Computed values

[RPBE//rev-vdW-DF2] reaction Ru(EtCp)(dmpd)* → Ru(cyclo[C(CHCH3)CHCHCHCH])(dmpd)* + H* on Ru(0001) precovered with 7.5 NH per nm², 1.59 nm² cell, dmpd: 2,4-dimethylpentadienyl (remark: the reactant is unbound in this method, so this means little): activation energy from the adsorbed reactant = 1.60 eV
[optB88-vdW//rev-vdW-DF2] scission of surface-bound CHCHC into surface-bound CHC and CH on Rh(111) predosed with O to 7.9 atoms/nm², A = 1.01 nm² (remark: the same calculation in rev-vdW-DF2 missed its lab check on clean surfaces' barriers; the layer rearranges into a higher form than its reference, and a lower one may exist; the search may have missed a lower arrangement of the layer): activation energy from the adsorbed reactant = 1.51 eV, activation barrier for the back reaction starting from separately adsorbed products = 1.01 eV, TS energy shift, covered minus clean surface, gas-referenced = 2.03 eV
[RPBE//rev-vdW-DF2] dissociation of adsorbed MoOF4 into adsorbed MoF4 and O on Mo(111) (remark: it probably has a faster way to split; a reactant or product has no intact minimum; further bonds break past the saddle): activation energy from the adsorbed reactant = 0.78 eV, apparent activation energy relative to the gas-phase reactant = -2.41 eV
[RPBE//rev-vdW-DF2] scission of SiH3CH3* into SiH2CH3* and H* on Si-terminated MnP-type RhSi(011) (cell axes ordered b < a < c) (remark: the reactant is unbound in this method, so this means little): activation energy from the adsorbed reactant = 0.03 eV
[optB88-vdW//rev-vdW-DF2] dissociation of adsorbed hfac into CF2C(O)CHC(CF3)O* and F* on Cu(111), hfac: hexafluoroacetylacetonate (remark: the same calculation in rev-vdW-DF2 missed its lab check): activation energy from the adsorbed reactant = 0.87 eV
[RPBE//rev-vdW-DF2] elementary step SiH2Cl2* + * → SiH2Cl* + Cl* on C54-TiSi2(111) with Si termination (remark: only an estimate, as no saddle converged; the reactant is unbound in this method, so this means little): activation energy from the adsorbed reactant = 0.12 eV
[r²SCAN+rVV10//rev-vdW-DF2] SiCl2* → SiCl* + Cl* step on ruthenium/silicon-terminated CsCl-type RuSi(110) (remark: the same calculation in rev-vdW-DF2 missed its lab check): activation energy from the adsorbed reactant = 0.59 eV, apparent activation energy relative to the gas-phase reactant = -2.29 eV
[rev-vdW-DF2] the reaction CH3C(CH2)(CH3)NH2* → CH3C(CH2)2NH2* + H* on Mo/N-terminated β-Mo2N(001) (remark: this method missed its lab check): activation energy from the adsorbed reactant = 0.62 eV
[RPBE//rev-vdW-DF2] dissociation of adsorbed AlCl2 into adsorbed AlCl and Cl on W(110) (remark: a pose with a barely broken bond is lower; the top lies below the separated reactants or products): activation energy from the adsorbed reactant = -0.21 eV
[r²SCAN+rVV10//rev-vdW-DF2] splitting of chemisorbed MoI2 into adsorbed MoI and an iodine adatom on Si-terminated Mo3Si(110) (remark: the same calculation in rev-vdW-DF2 missed its lab check): activation energy from the adsorbed reactant = 0.54 eV
[r²SCAN+rVV10//rev-vdW-DF2] the reaction SiI3* → SiI2* + I* on Sc/Si-terminated ScSi(010) (axes c < a < b) (remark: the same calculation in rev-vdW-DF2 missed its lab check; the program warned about an electronic state; the saddle is mainly another motion than the bond's breaking; a reactant or product has no intact minimum; further bonds break past the saddle): activation energy from the adsorbed reactant = 0.25 eV
[optB88-vdW//rev-vdW-DF2] the reaction SiH3F* → SiH3* + F* on Ir(211) (remark: the same calculation in rev-vdW-DF2 missed its lab check; the path may rise further; it probably has a faster way to split; only an estimate, as no saddle converged; a reactant or product has no intact minimum; further bonds break past the saddle): activation energy from the adsorbed reactant = 0.19 eV, apparent activation energy relative to the gas-phase reactant = -0.20 eV
[RPBE//rev-vdW-DF2] splitting of SiF2N(CH3)2* into N(CH3)2* and SiF2* on the CoSi2(111) surface with silicon as the outermost layer: activation energy from the adsorbed reactant = 0.92 eV
[RPBE//rev-vdW-DF2] reaction Sc(CH3C(O)CHC(CH2)O)(acac)* → Sc(acac)* + CH3C(O)CHC(CH2)O* on Al/Sc-terminated Al3Sc(111), acac: acetylacetonate: activation energy from the adsorbed reactant = 1.64 eV
[rev-vdW-DF2] conversion of the ring species cyclo[CH(SiCl2)CHCHCHCH]* to cyclo[CH(SiCl)CHCHCHCH]* with release of Cl* onto Ni/Si-terminated NiSi(111) (remark: this method missed its lab check): activation energy from the adsorbed reactant = 0.24 eV
[RPBE//rev-vdW-DF2] Ti(HCl)(NH2)Cl3* formation from Ti(NH3)Cl4* on N/Ti-terminated TiN(100): activation energy from the adsorbed reactant = 1.51 eV
[optB88-vdW//rev-vdW-DF2] the reaction MoOI4* → MoI4* + O* on Si-terminated tetragonal MoSi2(112) (remark: the same calculation in rev-vdW-DF2 missed its lab check; the surface itself rearranges; an earlier saddle may be higher): activation energy from the adsorbed reactant = 0.24 eV
[RPBE//rev-vdW-DF2] reaction Si2* → 2 Si* on Si-terminated TaSi2(10-12) (remark: the surface itself rearranges; the saddle has no imaginary mode on a rigid slab): activation energy from the adsorbed reactant = 0.76 eV
[RPBE//rev-vdW-DF2] TiSi(210) surface reaction SiCl3I* → SiCl2I* + Cl* (Si-terminated slab, cell edges b < c < a) (remark: DFT didn't follow the whole path): activation energy from the adsorbed reactant = 0.54 eV, apparent activation energy relative to the gas-phase reactant = 0.55 eV
[rev-vdW-DF2] the reaction CH3CH(CH3)CH3* → CH3C(CH3)CH3* + H* on Al-terminated RuAl(100) (remark: this method missed its lab check): activation energy from the adsorbed reactant = 1.56 eV, apparent activation energy relative to the gas-phase reactant = 1.19 eV
[r²SCAN+rVV10//rev-vdW-DF2] reaction TaCp(CO)2* → Ta(CO)2* + (Cp)* on Al-terminated Al3Ta(110) (remark: the same calculation in rev-vdW-DF2 missed its lab check; a much lower path may exist; DFT didn't follow the whole path): activation energy from the adsorbed reactant = 2.18 eV
[r²SCAN+rVV10//rev-vdW-DF2] the reaction CH3Br* → CH3* + Br* on Si-terminated tetragonal WSi2(112) (remark: the same calculation in rev-vdW-DF2 missed its lab check): activation energy from the adsorbed reactant = 0.57 eV, apparent activation energy relative to the gas-phase reactant = 0.08 eV
[r²SCAN+rVV10//rev-vdW-DF2] the reaction CHNC(CH3)NC* → CH3C(N)NC* + CH* on Al/Co-terminated CoAl(110) (remark: the same calculation in rev-vdW-DF2 missed its lab check; the slab's lower magnetic state isn't used): activation energy from the adsorbed reactant = 1.02 eV
[rev-vdW-DF2] the reaction SiH3I* → SiH3* + I* on Si/Ti-terminated Ti5Si3(0001) (remark: this method missed its lab check; the program warned about an electronic state; an adsorbate has partly split; it probably has a faster way to split): activation energy from the adsorbed reactant = 0.44 eV
[RPBE//rev-vdW-DF2] CH2NH2_ad → CHNH2_ad + H_ad on Al-terminated γ-TiAl (110): activation energy from the adsorbed reactant = 1.22 eV
[RPBE//rev-vdW-DF2] splitting of chemisorbed SiF2I into adsorbed SiFI and a fluorine adatom on Si-terminated NiSi2(111): activation energy from the adsorbed reactant = 1.11 eV
[RPBE//rev-vdW-DF2] Ir(C2H4)2* → Ir(C2H4)* + C2H4* reaction on silicon-terminated IrSi(011) (axes b < a < c) (remark: only an estimate, as no saddle converged): activation energy from the adsorbed reactant = 0.98 eV
[r²SCAN+rVV10//rev-vdW-DF2] splitting of SiH3SiH* into SiH3* and SiH* on the NbSi2(10-12) surface with silicon as the outermost layer (remark: the same calculation in rev-vdW-DF2 missed its lab check): activation energy from the adsorbed reactant = 0.71 eV